Compound & Symmetry & System & Theory & Remark & Result \\
\hline
PtNiSi$_{2}$(010) surface & Pmn2$_{1}$ & 16.2 Å thick film & DFT (LDA) & - & average DOS within approximately ±0.2 eV of the Fermi level 0.407 states/eV per atom \\
PtCu & - & (11-20) film, about 10 Å thick ({110} on the underlying cubic axes), with Ni for the outermost Cu & AM05 & - & average DOS within approximately ±0.2 eV of the Fermi level 0.962 states/eV per atom; spin polarisation near the Fermi level -36.30 %; highest spin magnetic moment among all atomic sites 0.720 μB \\
AgAu & - & slab model of the (101) surface, approx. thickness: 10 Å, orientation: {111} (parent cubic basis), substitution: Cu for outermost Ag & DFT-PBE & - & average DOS within approximately ±0.2 eV of the Fermi level 0.305 states/eV per atom \\
Mo3CrN4 & P-6m2 & (11-20) surface, 7.0 Å film & DFT-PBEsol & doubtful & average DOS within approximately ±0.2 eV of the Fermi level 0.606 states/eV per atom \\
Si$_{2}$CGe(11$\bar{2}$0) surface & P3m1 & 3.4 Å thick film & DFT (LDA) & - & average DOS within approximately ±0.2 eV of the Fermi level 0.111 states/eV per atom \\
PtNiAl$_{2}$(100) surface & I4/mmm & 4.1 Å thick film & DFT-r2SCAN & - & average DOS within approximately ±0.2 eV of the Fermi level 0.524 states/eV per atom \\
ScCoSi(010) surface & Pnma & 5.9 Å thick film & DFT (LDA) & - & average DOS within approximately ±0.2 eV of the Fermi level 0.921 states/eV per atom \\
Ni$_{3}$Sn(100) surface & Pmmn & 8.4 Å thick film & DFT-PBEsol & doubtful & average DOS within approximately ±0.2 eV of the Fermi level 0.973 states/eV per atom \\
ZrTe$_{2}$ & P$\bar{3}$m1 & - & PBE+D3(BJ) & - & average DOS within approximately ±0.2 eV of the Fermi level 0.339 states/eV per atom; ⟨v$_{F}$⟩ 5.354 10⁵ m/s \\
NiSi(001) surface & Pmmn & 14.0 Å thick film & DFT-PBE & - & average DOS within approximately ±0.2 eV of the Fermi level 0.399 states/eV per atom \\
La$_{3}$Pb$_{7}$(100) surface & Cmmm & 4.8 Å thick film & DFT-PBEsol & doubtful & average DOS within approximately ±0.2 eV of the Fermi level 0.952 states/eV per atom \\
AuGa & Pnma & (001) surface, 6.5 Å film & optB88-vdW & - & average DOS within approximately ±0.2 eV of the Fermi level 0.351 states/eV per atom \\